{"compound": "CaCu5-type LaNi₅", "space_group": "P6/mmm", "system": "biaxial ε_∥ = +0.8%, (0001) plane", "method": "WC", "net magnetization [μB/atom]": 0.18}
{"compound": "monoclinic HfTiS₄ (hafnium titanium sulfide)", "space_group": "P2/m", "method": "HSE03", "remark": "doubtful: the step to a band edge, which was taken from another method's bands, may not hold here", "calculated smallest direct gap [eV]": 0.839}
{"compound": "orthorhombic Ta₂VSi₆ (tantalum vanadium silicide)", "space_group": "C222", "method": "DFT (PBE)", "remark": "doubtful: it includes the strain energy of another functional's geometry", "ΔE_f [eV atom⁻¹]": -0.45}
{"compound": "rhombohedral Li₂TaVO₆ (lithium tantalum vanadium oxide)", "space_group": "R3", "system": "+1% [0001] uniaxial strain", "method": "GLLB-SC", "calculated band gap [eV]": 3.89}
{"compound": "trigonal Mo₂S₂SeTe", "space_group": "P3m1", "system": "+1% [0001] uniaxial strain", "method": "PET-MAD-S 1.6+D3(BJ) (machine-learned potential)", "remark": "without LO-TO splitting", "highest phonon wavenumber at q = 0 (without LO–TO splitting) [cm^-1]": 427}
{"compound": "trigonal ZrReS₃Te", "space_group": "P3m1", "system": "biaxial ε_∥ = -1.2%, (0001) plane", "method": "optB88-vdW", "average DOS within approximately ±0.2 eV of the Fermi level [states/eV per atom]": 0.944}
{"compound": "GdYN2", "space_group": "P-6m2", "system": "at 5 GPa", "method": "r2SCAN meta-GGA", "net magnetization [μB/atom]": 1.75}
{"compound": "tetragonal Bi₂OSI₂", "space_group": "P4̄m2", "method": "MACE-MPA-0+D3(BJ) (machine-learned potential)", "ΔE_f [eV atom⁻¹]": -0.78}
{"compound": "orthorhombic Ru₅Co₃Al₈ intermetallic", "space_group": "Pmmm", "method": "DFT (PBEsol)", "distance from ruthenium to the furthest atom in its first coordination sphere [Å]": 2.961}
{"compound": "trigonal PtNiAl intermetallic", "space_group": "P3m1", "method": "DFT (PBEsol)", "average DOS within approximately ±0.2 eV of the Fermi level [states/eV per atom]": 0.660, "avg. Fermi velocity v_F [10⁵ m/s]": 4.476}
{"compound": "trigonal SnGe₃ (tin germanide)", "space_group": "P3̄m1", "system": "+4.5% (0001) biaxial strain, out-of-plane dimension fixed", "method": "DFT (PBEsol)", "lowest optical-branch frequency at the BZ center (negative for an imaginary mode) [cm^-1]": 37.64}
{"compound": "trigonal Ta₂GeC", "space_group": "P3m1", "method": "SevenNet-l3i5 (machine-learned potential)", "elastic stiffness c44 [GPa]": 14.10, "Poisson's ratio (Voigt–Reuss–Hill average)": 0.414, "polycrystalline longitudinal sound velocity [km/s]": 3.893, "polycrystalline shear wave velocity [km/s]": 1.487, "elastic Debye temperature θ_D [K]": 196.5}
{"compound": "orthorhombic CaCdAsBr", "space_group": "Pmm2", "system": "under 2 GPa pressure", "method": "PET-OMAD-S (machine-learned potential)", "lowest optical-branch frequency at the BZ center (negative for an imaginary mode) [cm^-1]": 13.44}
{"compound": "rhombohedral BaSnS₂ (barium tin sulfide)", "space_group": "R3̄m", "system": "using the PbSnS₂ cell parameters", "method": "PET-OMat-S (machine-learned potential)", "polycrystalline shear modulus in the Voigt-Reuss-Hill approximation [GPa]": 23.84, "polycrystalline Young's modulus (Hill) [GPa]": 65.12, "elastic stiffness c11 [GPa]": 110.3, "elastic stiffness c12 [GPa]": 50.89, "elastic stiffness c13 [GPa]": 78.13, "elastic stiffness c33 [GPa]": 96.70}
{"compound": "hexagonal CaGa₂ intermetallic", "space_group": "P6₃/mmc", "system": "under 1 GPa pressure", "method": "DFT (PBE)", "cell volume per atom [A^3/atom]": 21.3}
{"compound": "orthorhombic Ge₂SnSe₂Te", "space_group": "Imm2", "method": "DFT (PBEsol)", "cell parameter a [Å]": 4.084, "lattice constant b [Å]": 5.819, "lattice parameter c [Å]": 12.55, "mass density [g/cm^3]": 6.120, "avg. NN distance r_NN [Å]": 2.765, "distance from tellurium to the closest atom in its first coordination shell [Å]": 2.795}
{"compound": "tetragonal VMn₂Al intermetallic", "space_group": "P4₂/mmc", "method": "r2SCAN meta-GGA", "remark": "doubtful", "average DOS within approximately ±0.4 eV of the Fermi level [states/eV per atom]": 0.577, "highest spin magnetic moment among all atomic sites [μ_B]": 2.609, "measured": "VMn2Al (L21, Fm-3m): ordered moment = 1.5 μB (for Mn, 298 K, neutron powder diffraction)"}
{"compound": "cubic perovskite BiAlO₃", "space_group": "Pm3̄m", "method": "DFT (PBEsol)", "cell volume per atom [A^3/atom]": 10.6}
{"compound": "TaS₂ (tantalum sulfide)", "system": "freestanding sheet, strained +0.75% along both in-plane axes", "method": "PET-MAD-S 1.6 (machine-learned potential)", "lowest optical-branch frequency at the BZ center (negative for an imaginary mode) [cm^-1]": 214.7}
{"compound": "chalcopyrite AgGaSe₂", "method": "HSE06@PBE", "calculated band gap [eV]": 1.27, "measured": "band gap = 1.8 eV (chalcopyrite, 298 K)"}
{"compound": "tetragonal W₂CoAl₅ intermetallic", "space_group": "P4/mmm", "method": "DFT (PBEsol)", "average DOS within approximately ±0.2 eV of the Fermi level [states/eV per atom]": 0.425, "spin polarisation in the vicinity of the Fermi level [%]": -55.35, "highest spin magnetic moment among all atomic sites [μ_B]": 1.257}
{"compound": "monoclinic Y₆InAlN₈ (yttrium indium aluminum nitride)", "space_group": "C2/m", "system": "+1.5% [100] uniaxial strain", "method": "r2SCAN meta-GGA", "cell volume per atom [A^3/atom]": 13.7}
{"compound": "3C-SiC", "space_group": "F4̄3m", "method": "DFT-LDA", "energy relative to the P3m1 phase [meV atom⁻¹]": -0.21}
{"compound": "tetragonal Ba₂FeTaO₆ (barium iron tantalum oxide)", "space_group": "P4/mmm", "method": "DFT (PBE)", "remark": "not the ground state", "net magnetization [μB/atom]": 0.43}